Simulation summary

r2SCAN gives a (111)-oriented surface of beta-MgPd3 (Pm-3m) a work function of 4.60 eV.
r2SCAN gives a (101)-oriented surface of Zr4SiAs (P4/mcc) a work function of 3.30 eV.